Simulation summary

Within transition-state theory on r2SCAN+rVV10, the reaction PH2* → PH* + H* (decomposition of an adsorbed fragment; the group's H moves to a surface Si atom that is two bonds from its site, and its P atom bonds to a surface Si atom that is bonded to its site) at the two atoms of one dimer (Si-PH2 and Si-H) on otherwise clean Si(001)-2×1, with one P atom in the nearest like top site that isn't bonded to the site (2.36 nm² cell) (remark: this method missed its lab check on barriers; a bare dimer is flat rather than buckled in some state; a structure isn't fully relaxed; its electronic state is in doubt) is found to have a log₁₀ of the first-order rate constant for barrier crossing at 400 °C, in s⁻¹ of 6.6, a log₁₀ of the first-order rate constant for barrier crossing at 600 °C, in s⁻¹ of 8.0, a log₁₀ of the first-order rate constant for barrier crossing at 800 °C, in s⁻¹ of 8.8 and a log₁₀ of the first-order rate constant for barrier crossing at 1000 °C, in s⁻¹ of 9.4.
Within PBEsol on HSE06 geometries, the model's 12 O atoms bonded to four Hf in the amorphous HfO2 in a stack of HfO2 film on the Ga-terminated GaAs(001) substrate (remark: atoms' shifts narrowly missed their lab check; one small model of the interface) is found to have a mean initial-state ΔBE(O 1s) relative to the a-HfO2 interior average of 0.20 eV, a minimum initial-state ΔBE(O 1s) vs. mean line in the a-HfO2 interior of 0.02 eV and a highest initial-state O 1s binding energy shift with respect to the average inside the a-HfO2 of 0.48 eV.